Calculated properties

Q: What does SG4 give for MgY2Zn2Cd2 [P-1, No. 2]?
A: The density of states within about 0.4 eV of the Fermi level is 0.600 states/eV per atom.

Task: estimate the PBEsol result for Ta2C [I4/mcm] (on the lattice of Ta2B).
Answer: density of states within about 0.2 eV of the Fermi level 0.454 states/eV per atom

Task: estimate the PBEsol result for Pd10Au2SeS [I4/mmm].
Answer: density of states within about 0.4 eV of the Fermi level 0.642 states/eV per atom

Q: What does AM05 give for LiNbO3-type MgTiO3 ((0001) in-plane biaxial strain of +1%) (remark: doubtful)?
A: The electron effective mass is 1.88 m_e.

Q: What does revM06 give for Bi3SbS3 [P2_1/m, No. 11]?
A: The calculated band gap is 2.36 eV.

Task: estimate the r²SCAN result for Ta8Si [I4/mmm, No. 139].
Answer: density 15.54 g/cm³, mean distance to the nearest neighbour 2.795 Å, lattice constant a 9.571 Å, lattice constant c 3.442 Å and mean distance from the Ta site to its 12 nearest neighbours 2.962 Å

Q: What does MACE-MPA-0 (machine-learned potential) give for Au2Pt7 [P-31m]?
A: The lowest optical phonon at the zone centre (negative if imaginary) is 58.40 cm⁻¹.

Task: estimate the HSE03 result for Ti2AlC MAX phase [P6_3/mmc, No. 194] ((10-10) in-plane biaxial strain of +1.5%).
Answer: density of states within about 0.2 eV of the Fermi level 0.262 states/eV per atom, energy relative to the unstrained cell 6.832 meV/atom and mean in-plane stress, positive in tension 5.053 GPa

Task: estimate the PET-OMAD-S (machine-learned potential) result for Nb3HfO8 [Pmmm, No. 47].
Answer: volume 11.9 Å³/atom

Q: What does WC give for PuMn2 [Fd-3m, No. 227]?
A: The density of states within about 0.2 eV of the Fermi level is 2.847 states/eV per atom.

Task: estimate the r²SCAN result for V4CuNi3 [Fmm2] (-0.75% biaxial strain in the (001) plane).
Answer: lattice constant a 4.912 Å, lattice constant b 8.288 Å, lattice constant c 9.200 Å, density 7.862 g/cm³, mean distance to the nearest neighbour 2.451 Å and shortest distance from Cu to its first shell of neighbours 2.456 Å

Q: What does PBEsol give for RbYCl2Br2 [R3m, No. 160]?
A: The calculated band gap is 4.02 eV.